DFT results

[r²SCAN+rVV10 shifted to the HSE06 gap] Ca3BiP (C2/m): calculated onset above band gap = 0.51 eV, onset of direct absorption at 10 per μm = 2.11 eV, direct absorption at 589 nm = 10 per μm, efficiency of an ideal solar cell 0.5 μm thick by direct absorption = 18.6 %
[r²SCAN+rVV10 shifted to the HSE06 gap] RbPmTe₂ (R-3m, No. 166) (remark: 4f levels left out): calculated onset above band gap = 0.83 eV, onset of direct absorption at 10 per μm = 2.83 eV, direct absorption at 589 nm = 0.00 per μm, efficiency of an ideal solar cell 0.5 μm thick by direct absorption = 5.3 %
[r²SCAN shifted to the HSE06 gap] Ag₂Cu₂TiS₄ (I-42m, No. 121): calculated onset above band gap = 0.29 eV, onset of direct absorption at 10 per μm = 2.94 eV, direct absorption at 589 nm = 0.00 per μm, efficiency of an ideal solar cell 0.5 μm thick by direct absorption = 6.3 %
[r²SCAN shifted to the HSE06 gap+SOC] C7H8BiBr3Te (P21/c): calculated onset above band gap = 0.04 eV, onset of direct absorption at 10 per μm = 2.76 eV, direct absorption at 589 nm = 0.00 per μm, efficiency of an ideal solar cell 0.5 μm thick by direct absorption = 8.4 %
[r²SCAN+rVV10 shifted to the HSE06 gap] Bi4TeS5 (C2/m): calculated onset above band gap = 0.12 eV, onset of direct absorption at 10 per μm = 1.35 eV, direct absorption at 589 nm = 59 per μm, efficiency of an ideal solar cell 0.5 μm thick by direct absorption = 29.5 %
[r²SCAN shifted to the HSE06 gap] CuNbF₆ (P-31c, No. 163): calculated onset above band gap = 0.01 eV, onset of direct absorption at 10 per μm = 2.03 eV, direct absorption at 589 nm = 36 per μm, efficiency of an ideal solar cell 0.5 μm thick by direct absorption = 21.9 %
[r²SCAN+U shifted to the HSE06 gap] CaMg₄V₃O₁₂ (Cc, No. 9): calculated onset above band gap = 0.04 eV, onset of direct absorption at 10 per μm = 5.31 eV, direct absorption at 589 nm = 0.00 per μm, efficiency of an ideal solar cell 0.5 μm thick by direct absorption = 3.6 %
[r²SCAN shifted to the HSE06 gap] PdGeSbO₆ (C2/c, No. 15): calculated onset above band gap = 0.10 eV, onset of direct absorption at 10 per μm = 2.20 eV, direct absorption at 589 nm = 4.9 per μm, efficiency of an ideal solar cell 0.5 μm thick by direct absorption = 26.3 %
[r²SCAN+rVV10 shifted to the HSE06 gap] Rb₇O₂Cl₃ (I4/mmm, No. 139): calculated onset above band gap = 0.32 eV, onset of direct absorption at 10 per μm = 5.68 eV, direct absorption at 589 nm = 1.4 per μm, efficiency of an ideal solar cell 0.5 μm thick by direct absorption = 20.2 %
[r²SCAN shifted to the HSE06 gap+SOC] RbSnBr₂Cl (I4/mcm, No. 140): calculated onset above band gap = 0.14 eV, onset of direct absorption at 10 per μm = 2.21 eV, direct absorption at 589 nm = 5.8 per μm, efficiency of an ideal solar cell 0.5 μm thick by direct absorption = 27.6 %
[r²SCAN+rVV10 shifted to the HSE06 gap] SrYCuTeS₂ (Cmcm, No. 63): calculated onset above band gap = 1.18 eV, onset of direct absorption at 10 per μm = 3.25 eV, direct absorption at 589 nm = 0.55 per μm, efficiency of an ideal solar cell 0.5 μm thick by direct absorption = 11.4 %
[r²SCAN+rVV10 shifted to the HSE06 gap] Na₃Sr₃AlP₄ (P6₃mc, No. 186): calculated onset above band gap = 0.21 eV, onset of direct absorption at 10 per μm = 2.85 eV, direct absorption at 589 nm = 1.9 per μm, efficiency of an ideal solar cell 0.5 μm thick by direct absorption = 21.3 %